Simulation summary

SrGe2IBr5 [#8] was studied in r2SCAN+rVV10, where its directionally averaged hole effective mass (harmonic mean) equals 1.984 mₑ and its ΔH_mix relative to SrGe2Br6 (C2/m) and SrGe2I6 (C2/m) equals 0.163 meV atom⁻¹.